## MgTa3N4 (space group P-3m1)
r2SCAN results
ρ_calc: 12.39 g/cc
formation energy with respect to competing phases: 176 meV atom⁻¹
crystal binding energy relative to isolated atoms: 6.81 eV per atom
density of states at the Fermi energy: 0.40 per eV per atom

## WN2H (space group P3m1)
r2SCAN, for the best-conducting or the mean polarisation results
interband onset energy (interband ε₂ = 1, best-conducting or average polarisation): 1.78 eV
lowest plasmon energy for the most conductive or the average polarisation: 1.17 eV

## Ni4Nb2O9 (space group P3c1)
Meep, on r2SCAN+U with the gap of HSE06 results
wire-grid polarizer extinction ratio at 193 nm: 43.9 dB
wire grid polarizer transmission (193 nm): 27 %

## Zn2GeSiSb4 (space group I-4)
HSE06 results
net magnetic moment μ: 0.00 μB/atom

## LiTlFe4O8 (space group F-43m)
r2SCAN+U results
formation energy: -1.58 eV per atom

## Cu2Ge3As2Te2 (space group Pc)
r2SCAN+rVV10 results
minimum plasma frequency over all directions: 0.29 eV
highest Drude plasma frequency along any direction: 4.98 eV
plasma frequency for light polarized along a: 4.98 eV
ωp,b: 3.40 eV
plasma energy along the c direction: 0.30 eV
rms Fermi velocity: 8.60 10⁵ m/s

## ScAlTeO6 (space group P312), (11-22) facet
r2SCAN results
VBM depth below vacuum: 7.13 eV

## ScZrPd6 (space group P63/mmc)
r2SCAN results
r2SCAN resistivity of a square wire of width 8 nm at 300 K, including any spin-orbit correction: 29.8 uOhm cm
Drude relaxation time at 300 K: 48.5 fs
ρph(77 K) from Ziman's formula (r2SCAN, with any SOC correction): 1.00 uOhm cm
plasma energy ħω_p (r2SCAN): 3.88 eV
(1/ρ)(dρ/dT) of the phonon-limited resistivity at 300 K in r2SCAN with any SOC correction: 0.363 % per K
r2SCAN electrical resistivity anisotropy ratio (max/min, including any SOC correction): 1.35

## LaNiAsO6 (space group P6322)
r2SCAN results
net magnetic moment μ: 0.00 μB/atom

## Cs8Ga6Al5Cl (space group R-3c), temperature: 300
Boltzmann equation in PET-MAD, on a structure that the potential relaxed and DFT didn't results
proportion of lattice thermal conductivity due to interband phonon tunnelling at 300 K (Boltzmann transport, machine-learned interatomic potential): 29.00 %
relative contribution of four-phonon processes to the scattering of heat-carrying modes at 300 K, from the Boltzmann transport equation with a machine-learned potential: 8.0 %
phonon MFP at 50% of cumulative κL at 300 K from the Boltzmann transport equation with an MLIP: 15.9 nm
κph(300 K) along a from Boltzmann transport with a machine-learned force field: 0.30 W/(m·K)
BTE-calculated LTC along the b axis at 300 K using a machine-learning force field (MLFF): 0.30 W/(m·K)
MLIP-based BTE lattice thermal conductivity along c at 300 K: 0.32 W/(m·K)

## Mg3Al8Si3P14 (space group P1)
PBEsol results
calculated direct band gap: 1.72 eV

## Y5Si2B8 (space group P4/mbm)
r2SCAN results
orientationally averaged coefficient of linear thermal expansion αL at 300 K from fully quasiharmonic r²SCAN calculations: 7.5 ppm/K
absolute ratio of negative- to positive-Grüneisen mode contributions to thermal expansion at 300 K, calculated with r²SCAN: 0.00 %
mean thermal pressure coefficient over 300–1000 K (r2SCAN): 3.20 MPa/K

## Mg5SnO4(BO3)2 (space group P2/m)
r2SCAN results
atomic volume: 9.9 Å³/atom

## Pt3AsTe (space group R-3m)
r2SCAN+D4 results
formation energy: -0.28 eV per atom

## SrN4 (space group I4/mmm)
r2SCAN results
remark: the magnetic order is undecided
largest local moment: 0.04 μB
Js: 0.08 T
Fermi-level spin polarization magnitude: 0.00 %
E(lowest non-FM order) − E(FM): 0.4 meV per magnetic atom

## ScIn6Se2S6 (space group Fm-3m)
r2SCAN results
net magnetic moment μ: 0.00 μB/atom

## Li2Nb5Pd (space group P4/nmm)
r2SCAN results
ρ_calc: 6.92 g/cc
formation energy with respect to competing phases: 30 meV atom⁻¹
density of states at the Fermi energy: 0.84 per eV per atom

## ZnMnS2 (space group Pna21), (110) facet
r2SCAN results
specific surface energy: 0.53 J/m2

## ZnAl2SiN4 (space group Pmn21), (110) facet
r2SCAN results
VBM depth below vacuum: 5.61 eV

## K3Na2LiAsP17 (space group P1)
r2SCAN results
calculated VBM–CBM gap: 1.69 eV

## GaSiSe (space group R-3m), temperature: 300
r2SCAN+rVV10 results
lattice thermal conductivity along the c axis at 300 K (BTE, r2SCAN): 2.06 W/(m·K)

## Ca2ZrSnN4 (space group R-3m)
HSE06 with spin-orbit coupling where it matters, at 300 K results
m*_DOS,e (HSE06): 1.30 m_0

## Y3VO6 (space group R-3)
r2SCAN+U results
remark: the magnetic order is undecided
net magnetic moment μ: 0.20 μB/atom

## phosphorus oxynitride (space group P212121)
G0W0 from r2SCAN results
calculated G0W0+SOC direct band gap: 8.02 eV
calculated offset of the smallest direct gap above the band gap in G0W0 with SOC: 0.00 eV

## Bi4ZnSi3O13 (space group P63)
r2SCAN results
atomic volume: 13.1 Å³/atom

## 2H-NaTaS2, (0001) facet
r2SCAN results
specific surface energy: 0.75 J/m2

## ordered Hg0.25Cd0.75Se (space group P-4m2)
r2SCAN+rVV10 results
net magnetic moment μ: 0.00 μB/atom

## Cs4BaSr3Sb3AsO12 (space group P3)
r2SCAN results
incompressibility: 34 GPa

## CaSnN2 (space group Fd-3m)
r2SCAN results
shear modulus G: 104 GPa
elastic modulus (E): 256 GPa

## Tl3InTe4 (space group I-42m), temperature: 600, bands: hse06, doping: 20
Boltzmann transport at a constant relaxation time (r2SCAN's bands fitted to HSE06's, with spin-orbit coupling) results
constant-relaxation-time thermoelectric power for 10²⁰ electrons/cm³ at 600 K: -123 μV/K
electron m*_cond at n = 10²⁰ cm⁻³ and 600 K: 0.22 m_0
Fermi surface complexity factor at 600 K for an electron concentration of 10²⁰ cm⁻³: 3.4
peak thermoelectric power factor (PF) for electrons at 600 K with a constant relaxation time of 10 fs: 19.6 μW/(cm K²)
peak thermoelectric power factor (PF) for electrons along the most favorable axis at 600 K with a constant relaxation time of 10 fs: 26.7 μW/(cm K²)
n-type power factor anisotropy at 600 K (best-axis peak over worst-axis value at the same doping): 1.6

## oxygen monofluoride (space group C2/c), (100) facet
r2SCAN+rVV10 results
specific surface energy: 0.13 J/m2

## beryllium chloride (space group I-42d)
r2SCAN+rVV10 results
incompressibility: 22 GPa